Calculated properties

[HSEsol] tetragonal potassium superoxide: spin moment of O = 0.30 μB
[revPBE] tetragonal cesium superoxide in I4/mmm: spin moment of O = 0.32 μB